Calculated properties

Cd3HgTe4 in Pm
functional: PBEsol
lowest optical phonon at the zone centre (negative if imaginary): 21.24 cm⁻¹

Cs3PS3 in R3m, rhombohedral
functional: r2SCAN
volume: 34 Å³/atom